Simulation summary

HfVN2 (P4/mmm), no spin | LAK | cell volume per atom 10.5 Å³ per atom